{"formula": "Bi2Se3 (bismuth triselenide)", "sg": "P-42_1c, #114", "xc": "DFT (r2SCAN)", "median optical transition energy [eV]": 3.182}
{"formula": "AlPtFe2C", "sg": "P4/mmm, #123", "case": "lattice fixed to that of Fe2NiAlC", "xc": "hybrid DFT (HSE06)", "N(E) within ~0.2 eV of EF [states/eV per atom]": 0.267, "spin polarization near the Fermi level [%]": -41.62, "largest single-site spin moment (m_max) [μB]": 2.580}
{"formula": "MgBa5", "sg": "Cmmm, #65", "xc": "DFT (r2SCAN)", "bulk modulus B0 [GPa]": 10}
{"formula": "ZrTaVMoS8", "sg": "Pmm2", "xc": "HSE12s", "magnetic moment [μ_B/atom]": 0.10}
{"formula": "Ba4PbSeI2", "sg": "P2/m", "case": "-4.5% biaxial strain in the (001) plane", "xc": "PET-OMat-S+D3(BJ) (machine-learned potential)", "strain energy per atom [meV/atom]": 16.46, "average in-plane stress (tensile positive) [GPa]": -1.412}
{"formula": "RhKCs2Cl6", "sg": "Fm-3m, #225", "xc": "PET-OMat-S (machine-learned potential)", "lowest optical-branch frequency at the BZ center (negative for an imaginary mode) [1/cm]": 12.64}
{"formula": "NbCu7", "sg": "Fm-3m", "xc": "HISS", "computed band-gap energy [eV]": 0.00}
{"formula": "Bi3PtNi", "sg": "P2_1/m, #11", "case": "under 2 GPa", "xc": "DFT-PBEsol", "N(E) within ~0.2 eV of EF [states/eV per atom]": 0.493}
{"formula": "MnLuLi2Se4", "sg": "P2/m, #10", "xc": "PET-OMat-S (machine-learned potential)", "lowest optical-branch frequency at the BZ center (negative for an imaginary mode) [1/cm]": -34.77}
{"formula": "C22H24Te4", "sg": "P-1", "xc": "rVV10", "mean atomic volume [A^3/atom]": 11.2}
{"formula": "CoMoTiNb", "sg": "P4mm, #99", "xc": "DFT-PBEsol", "remark": "without LO-TO splitting", "highest Γ-point phonon frequency [1/cm]": 306}
{"formula": "Mg2RuH6", "sg": "Fm-3m", "xc": "vdW-DF3-opt1", "computed band-gap energy [eV]": 3.11}